{"compound": "AlF3 in the amorphous phase", "system": "reaction Al* + 3 F* + HNMe2(g) → Al vacancy + AlF2(NMe2)(g) + HF(g) at a top Al atom (originally bonded to 5 F), 1.39 nm² cell", "method": "r2SCAN+rVV10", "remark": "this method missed its lab check on which materials etch; one site of one small amorphous model", "overall reaction energy per atom removed [eV]": 5.28}
{"compound": "GaF3(01-12) with one added GaF3 unit", "system": "reaction Ga* + 3 F* + 3 HCl(g) → GaCl3(g) + 3 HF(g) at the added Ga atom (originally bonded to 6 F), 2.01 nm² cell", "method": "ωB97M-V//r2SCAN+rVV10", "remark": "r2SCAN+rVV10 missed its lab check on which materials etch", "overall reaction energy per atom removed [eV]": 1.61}
{"compound": "solid ZrF4", "space_group": "C2/c", "system": "etch reaction ZrF4(s) + 3 CF3COOH(g) → ZrF(CF3COO)3(g) + 3 HF(g)", "method": "ωB97M-V//r2SCAN+rVV10", "remark": "only r2SCAN+rVV10 has a lab check's verdict", "overall reaction energy per atom removed [eV]": 3.14}
{"compound": "bulk Co", "space_group": "P63/mmc", "system": "etch reaction Co(s) + 2 Hacac(g) → Co(acac)2(g) + H2(g)", "method": "r2SCAN+rVV10", "remark": "another spin state is close in energy", "overall reaction energy per atom removed [eV]": 0.33}